Computed values

Within DFT-PBEsol, a (101) slab of tetragonal TiHf2Si2 (space group P4/mbm) (11.3-Å-thick slab) is found to have a WF of 3.8 eV.

Within DFT (r2SCAN), tetragonal Al8Ir15RuTi8 (space group I-4m2) is found to have a lattice parameter a of 8.260 Å and a unit-cell edge length c of 13.33 Å.

A (001) slab of orthorhombic Sn2In3Ca3 (space group Cmcm) (16.3-Å-thick slab) was studied in hybrid DFT (HSE06) (remark: doubtful: it includes the strain energy of another functional's geometry), where its surface energy σ equals 0.5 J/m2.

A neutral In vacancy (8-fold site) in Y3ScIn4 (space group P4/mmm) (32-atom cell) was studied in hybrid DFT (HSE06), where its density of states within about 0.4 eV of the Fermi energy equals 0.493 states/eV per atom.

A (110) slab of monoclinic TlRbS (space group C2/m) (12.6-Å-thick slab) was studied in HISS, where its electron affinity χ equals 2.1 eV.

A (010) slab of orthorhombic Ni2CaP4 (space group Fddd) (9.2-Å-thick slab) was studied in DFT (r2SCAN), where its surface energy σ equals 1.1 J/m2.

Within DFT-PBEsol, trigonal Y3As2Bi (space group P-3m1) is found to have a heat of formation of -1.4 eV/atom.

orthorhombic Cu2GeSSe2 (space group Imm2) was studied in DFT (r2SCAN) (remark: doubtful: it includes the strain energy of another functional's geometry), where its heat of formation equals -0.3 eV/atom.

Within DFT (LDA), a (010) slab of monoclinic AlAg2 (space group Cm) (8.7-Å-thick slab) (remark: doubtful) is found to have a density of states within about 0.2 eV of the Fermi energy of 0.315 states/eV per atom.

Within HISS, As substituting for Te in Ag2In2S3Te (space group C2) (12.5% As) is found to have a total spin magnetic moment of the cell of 1 μ_B and a largest on-site spin moment of 0.410 μ_B.

orthorhombic Bi2Rh7NiMg10 (space group Imm2) (middle impurity pair) was studied in PET-MAD-S 1.6 (machine-learned potential), where its pair binding energy (negative = bound) equals 0.008 eV.

Fe3Co3NiPt (space group C2/m) was studied in MACE-MPA-0 (machine-learned potential), where its bulk elastic modulus equals 189 GPa.

Within HSE03, the (010) surface of Co6Ga5Ge (space group Cmmm) (6.0 Å film) (remark: doubtful) is found to have a WF of 4.2 eV.

Substitutional Lu on the Yb site (Lu_Yb) in orthorhombic YbBr2 (space group Pbcn) (1 out of 8) was studied in DFT (r2SCAN) (remark: doubtful), where its lattice parameter a equals 6.538 Å, its cell parameter along the b axis equals 8.146 Å, its unit-cell edge length c equals 7.237 Å, its average distance from the impurity site to the 6 nearest atoms equals 2.801 Å and its relative change in volume per atom equals -1.588 %.

A neutral Pt-site vacancy (V_Pt) (10-fold site) in tetragonal SnPt5Sb (space group P4/mmm) (28 atoms per supercell) was studied in HISS, where its density of states within about 0.4 eV of the Fermi energy equals 0.289 states/eV per atom.

Within DFT (r2SCAN), Ru substituting for Mg in MgGeAs2 (space group I-42d) (1 in 10) is found to have a theoretical max. energy gap near EF of 0.551 eV and a theoretical electronic gap between occupied and empty levels of 0.000 eV.

Within DFT-PBEsol, Y2PdGa (space group Fm-3m) is found to have a density of states within about 0.4 eV of the Fermi energy of 0.675 states/eV per atom.

Substitutional Al on the Zn site (Al_Zn) (site 1 of 2) in monoclinic Zn2Sr2As3 (space group C2/m) (1 out of 12) was studied in hybrid DFT (HSE06), where its theoretical max. energy gap near EF equals 0.518 eV and its theoretical electronic gap between occupied and empty levels equals 0.000 eV.

monoclinic Li3NaO4 (space group C2/m) was studied in DFT-PBEsol, where its electron effective mass m* equals 1.00 m₀.

Within hybrid DFT (HSE06), substitutional Ni on the Bi site (Ni_Bi) in rhombohedral AlBiO3 (1 out of 8) is found to have a theoretical max. energy gap near EF of 4.004 eV, a theoretical electronic gap between occupied and empty levels of 0.000 eV, a total spin magnetic moment of the cell of 3 μ_B and a largest on-site spin moment of 1.713 μ_B.

Within PET-OMat-S (machine-learned potential), tetragonal ScSrSb (space group P4/nmm) is found to have a heat of formation of -0.8 eV/atom.

Within hybrid DFT (HSE06), Mg2Mo3O8 (space group P63mc) (remark: doubtful: it includes the strain energy of another functional's geometry) is found to have a heat of formation of -2.2 eV/atom.

A (101) slab of tetragonal Ni5Cr (space group P4/mmm) (9.5-Å-thick slab) was studied in DFT-PBEsol, where its density of states within about 0.2 eV of the Fermi energy equals 1.613 states/eV per atom and its largest on-site spin moment equals 0.717 μ_B.

Within DFT-PBEsol, substitutional As on the Si site (As_Si) (next to 3 Ge and 1 Si) in monoclinic SnGe7Si4 (space group Pm) (doped with 25% arsenic) is found to have a theoretical electronic gap between occupied and empty levels of 0.000 eV.